a-InGaZnO4, O atom (neighbours Ga at 1.89 Å (which has 4 O), Ga at 1.91 Å (4 O), Zn at 2.08 Å (4 O), Zn at 2.14 Å (4 O); 2.8 Å from the defect) at an O vacancy (charge 0; the missing O was bonded to 2 Ga and 1 Zn; nearest metals Ga at 1.3 Å, Zn at 1.9 Å, Ga at 2.5 Å, Ga at 3.1 Å and Zn at 3.4 Å), broadening = 1 eV, energy calibrated to expt. ZnO peak
functional: LAK with a full core hole on r2SCAN geometries
remark: not checked against measurements; a learned potential made the glass
peak absorption cross section at the oxygen K edge (1st peak out of 2): 1.33 Mb
O K-edge absorption cross section at the 2nd of 2 peaks: 0.44 Mb